[DFT (r2SCAN)] PtTbAs (space group P6_3/mmc): mean atomic volume = 20.2 Å³ per atom